Within RPBE//rev-vdW-DF2, the elementary step Al(CH₃)₂* + ScBr₃* → Al(CH₃)₂Br* + ScBr₂* on Al/Sc-terminated Al₃Sc(111) (remark: this method puts whole depositions too far uphill) is found to have a reaction energy (each species adsorbed separately) of 0.82 eV.
Within HSE06 (partly with r2SCAN force constants) + T-matrix and Boltzmann transport, C on Sb's site in AlSb (space group F-43m) (charge -1, no free-carrier scattering) (remark: the same calculation in r2SCAN missed its lab check on dopants that give free carriers; the defect's scattering is probably a little low) is found to have a threshold defect concentration (lowering the lattice thermal conductivity at 300 K by 10%) of 2.5e+18 cm⁻³ and a threshold defect concentration (lowering the lattice thermal conductivity at 300 K by 50%) of 4.7e+19 cm⁻³.